First-principles data

| Crystal | Space group | Case | Functional | E<sub>surf</sub> [J m⁻²] |
|---|---|---|---|---|
| HfRaO<sub>3</sub> (211) surface | No. 221 | - | r2SCAN | 1.39 |
| Ni3GaGe4Si | Imm2 | (051) surface, no spin | r2SCAN | 0.97 |
| Hf2Zr6N | P-3m1 | (11-20) surface | r2SCAN | 1.88 |
| TaTi<sub>4</sub>C<sub>3</sub>N<sub>2</sub> (110) surface | No. 139 | - | r2SCAN | 1.61 |
| Cs2CdSe2 | Ibam | (130) surface | r²SCAN+rVV10 | 0.27 |
| Na<sub>2</sub>Sr<sub>2</sub>O<sub>6</sub> (100) surface | No. 199 | - | r2SCAN | 0.61 |
| PrB2C2 | P4/mbm | (112) surface | r2SCAN | 1.77 |
| Ir<sub>2</sub>NbTiB<sub>5</sub> (10-12) surface | No. 164 | - | r2SCAN | 2.56 |